Compound, System, Theory, Remark, Surface-modification-induced change in vacuum level relative to the electrostatic potential at the slab center [eV]
"4H-SiC(0001) with 1 ML of OH atop Si, after OH-to-F exchange at 6.1 sites per nm²", 0.98 nm² surface cell, rev-vdW-DF2//r2SCAN+rVV10, on the hexagonally stacked one of this polytype's two terraces; r2SCAN+rVV10 missed its lab check on level shifts; the starting surface has a lower form, 0.83
"surface of amorphous InGaZnO₄, initially clean, on which O atoms at an areal density of 7.7 nm⁻² have each been replaced with 2 Cl", 1.16 nm² surface cell, RPBE//r2SCAN+rVV10, "a rebuilt layer, which a real surface needn't reach; one patch of a glass that a learned potential made", 1.49
"AlN(0001) with 75% of the surface Al atoms terminated by NH₂ and 25% by NH₃, after replacement of 9.0 NH₂/nm² with F", 1.00 nm² surface cell, HSE06//r2SCAN+rVV10, the polar slab has an unscreened field, 1.89
"hydroxylated monoclinic HfO2(-111), with 2.3 terminal OH and 2.3 bridging OH per nm², after replacing 4.6 OH per nm² by F", 1.31 nm² cell, rev-vdW-DF2//r2SCAN+rVV10, -, 0.37
"Si0.5Ge0.5(100), with OH on each dimer's Si and H on its Ge, on alternate sides of the row, after replacing 2.4 OH per nm² by Cl", 1.23 nm² cell, rev-vdW-DF2//r2SCAN+rVV10, one random arrangement of the alloy; r2SCAN+rVV10 missed its lab check on level shifts, 0.67
"initially bare bixbyite In2O3(111), after replacing 5.1 O per nm² by S", 1.78 nm² surface cell, rev-vdW-DF2//r2SCAN+rVV10, -, 0.63
"HF-treated bixbyite Y₂O₃(111) (bare before treatment, 6.2 HF/nm² adsorbed)", 1.94 nm² surface cell, rev-vdW-DF2//r2SCAN+rVV10, "a rebuilt layer, which a real surface needn't reach", -1.17
rearranged configuration of the OH-covered amorphous SiO₂ surface after exchange of 4.1 OH groups per nm² for F, 1.45 nm² surface cell, RPBE//r2SCAN+rVV10, "a rebuilt layer, which a real surface needn't reach; one patch of a glass that a learned potential made", 0.92
initially clean β-Si₃N₄(101̄0) surface after adsorption of 2.3 HCl molecules per nm², 1.32 nm² surface cell, RPBE//r2SCAN+rVV10, "a rebuilt layer, which a real surface needn't reach", -0.35
"fluorinated α-Al2O3(0001), with 15.3 bridging F per nm², after adsorbing 4.4 HF per nm²", 1.37 nm² cell, r2SCAN+rVV10, "a rebuilt layer, which a real surface needn't reach", -0.32
initially clean wurtzite-structure ZnO(101̄0) after S-for-O substitution at 3.0 nm⁻², 1.34 nm² surface cell, RPBE//r2SCAN+rVV10, -, 0.41
"TiO₂ (anatase) (101) surface, clean before treatment, with O loss of 1.7 atoms/nm² compensated by 2 Cl per lost O", 1.16 nm² surface cell, rev-vdW-DF2//r2SCAN+rVV10, -, 0.73
"OH/H-terminated Si(100)-(2×1), one OH and one H per dimer with the OH all on one side of the row, with 0.8 OH per nm² replaced by Cl", 1.18 nm² surface cell, r2SCAN+rVV10, this method missed its lab check on level shifts, 0.39
"hydroxylated monoclinic ZrO2(-111), with 4.5 bridging OH per nm², after replacing 1.5 OH per nm² by Br", 1.33 nm² cell, rev-vdW-DF2//r2SCAN+rVV10, -, 0.68
"a rearranged form of bare β-Ga2O3(010), after adsorbing 0.7 HCl per nm²", 1.37 nm² cell, r2SCAN+rVV10, "a rebuilt layer, which a real surface needn't reach", -0.21
"F adsorbed on clean Ge(100)-p(2×2) with tilted dimers, 6.3 atoms/nm²", 1.28 nm² surface cell, RPBE//r2SCAN+rVV10, r2SCAN+rVV10 missed its lab check on level shifts, 2.18
initially clean MgO(100) with 0.7 adsorbed HCl molecules per nm², 1.41 nm² surface cell, r2SCAN+rVV10, -, 0.88
"GaN(0001), with OH on three in four of the top Ga atoms and H2O on the rest, after replacing 2.9 OH per nm² by Cl", 1.05 nm² cell, rev-vdW-DF2//r2SCAN+rVV10, the polar slab has an unscreened field; the starting surface has a lower form, 0.39
"hydroxylated rutile SnO2(110), with 4.7 terminal OH and 4.7 bridging OH per nm², after adsorbing 1.6 HCl per nm²", 1.29 nm² surface cell, HSE06//r2SCAN+rVV10, sensitive to the slab's thickness, 0.13
"monolayer MoS2, after replacing 2.9 S per nm² by 2 O each", 1.40 nm² cell, HSE06//r2SCAN+rVV10, "a rebuilt layer, which a real surface needn't reach; this coverage is unstable against its neighbours, or a lower structure was missed", 0.37
clean InP(110) surface after uptake of 5.4 F atoms/nm², 1.47 nm² surface cell, RPBE//r2SCAN+rVV10, "a rebuilt layer, which a real surface needn't reach; r2SCAN+rVV10 missed its lab check on level shifts", 0.48